* the reaction Ti(NH)I2* → Ti(HI)NI* on N/Ti-terminated TiN(100): optB88-vdW//rev-vdW-DF2 (remark: this method puts whole depositions too far uphill) ΔrE for separately adsorbed species 2.56 eV
* CH₄ on hydroxylated w-ZnO(0001) with 5.6 bridge-bonded OH per nm², coverage 0.92 per nm², intact: r2SCAN+rVV10 (remark: the slab has an unscreened polarization field) shortest nonbonded C···Zn distance between adsorbate C and surface Zn 3.28 Å, largest change in C-H bond length on adsorption 0.003 Å
* gaseous W(NtBu)(NMe2)2, name: (tert-butylimido)bis(dimethylamido)tungsten: ωB97M-V//ωB97X-D3(BJ) GS spin multiplicity 1
* C at the Σ11 (113)[1-10] symmetric tilt grain boundary in bcc Mo, one solute atom per 0.99 nm²: r²SCAN (remark: only its sign was checked against measurements) free-surface minus interface segregation energy per solute atom (Rice-Wang, negative = embrittling), with the solute at its as-cleaved surface site 0.87 eV, change in work of separation per unit area (solute left in its as-cleaved position) 0.14 J m-2
* bare Si(100), with buckled dimers (p(2×2)), reaction SiMe3Cl → SiMe3* + Cl* (dissociative adsorption), 1.18 nm² cell: rev-vdW-DF2//r2SCAN+rVV10 (remark: not checked against measurements) adsorption energy before reaction (negative if bound) -0.65 eV, E_rxn (product vs. separated reactants) -2.09 eV, reaction energy ΔE, separated reactants → product, at the most favorable site found -2.18 eV
* F_O defect in a-In-Ga-Zn-O with a cation ratio of In:Ga:Zn = 1:2:1, at an O site originally bonded to Ga at 1.85 Å, Zn at 1.94 Å, In at 2.27 Å: DD-PBE0 (remark: a learned potential made the glass; not checked against measurements; one site in one model) reaction energy for filling the oxygen vacancy with ½F₂ (charge state 0 → +1, Fermi level at the CBM, negative if favorable) -3.98 eV, reaction energy for filling the oxygen vacancy with ½F₂ (charge state +2 → +1, Fermi level at the CBM, negative if favorable) -6.00 eV
* NiSi (#62), free-standing 1.17 nm thick (010) film, 7 atomic layers, with 3.5 N atoms/nm² adsorbed in an ordered layer on the top face, 300 K, current along [001]: PBEsol on rescaled r2SCAN geometries (remark: not checked against measurements) Sharvin conductance per unit width 4.50 G₀/nm, G_ballistic/A 0.299 ×10¹⁵ S/m², ratio of ballistic conductance per cross-sectional area to that of the bulk 0.585, conductivity normalised by its bulk value at the same constant τ 0.289, fraction of the adsorbate-free film's ballistic conductance along the same lattice direction 0.655
* wurtzite GaN (#186), complex formed by a Li-on-Ga substitution and a F interstitial defect, in its lowest form at each charge: HSE06 (remark: the pair may not be bound; not checked against measurements) lowest diagonal component of the elastic dipole tensor in its principal axes, for charge state -3 and a Fermi level at the valence band edge (positive if it swells the crystal) 11.7 eV, middle eigenvalue of the elastic dipole tensor, charge state -3, EF at the valence band maximum (positive for lattice expansion) 13.0 eV, elastic dipole tensor, max. principal value (q = -3, EF at VBM, > 0 for expansion) 19.8 eV
* hydroxylated α-Al2O3(0001), with 15.3 bridging OH per nm², loss peak (mostly the O-H stretch of hydrogen-bonded OH bonded to two Al and Hf; the lower in wavenumber of 2 such) in the infrared difference spectrum (after less before, reacting groups only, field normal to the surface, 20 cm-1 line width) of the step O-H* + O-HfCl3* → (O)2HfCl2* + HCl (earlier: HfCl4 binds at O-H and loses Cl as HCl), 1.4 nm² cell: r2SCAN+rVV10 (remark: such values missed their lab check in r2SCAN+rVV10; the product may have lower forms) ν̃_harm 3372 1/cm
* gaseous Ba(guan)2, guan: N,N'-diisopropyl-2-dimethylamidoguanidinato: PBE0-D3(BJ) μ 2.40 D, E(HOMO) -5.17 eV, calculated HOMO–LUMO gap 4.49 eV, ZPE 1514.2 kJ/mol, S° at T = 298 K 856 J/(mol K), calculated harmonic wavenumber of the strongest IR absorption band 1546 1/cm
* SiHCl3 adsorbed on Si-terminated PtSi(011) (axes b < a < c): rev-vdW-DF2 d_max(Cl-Si) within the adsorbate 2.05 Å, Si–H bond length in the adsorbate 1.48 Å
* polar orthorhombic (Pca21) HfO2 with Eu on 12.5% of the cation sites and compensating vacancies on 3.12% of the O sites, stress-free, one quasi-random Hf28Eu4O62 cell: r2SCAN+rVV10 mean Born charge of europium 4.03 e, mean Born charge of hafnium 5.14 e, mean Born charge of oxygen -2.58 e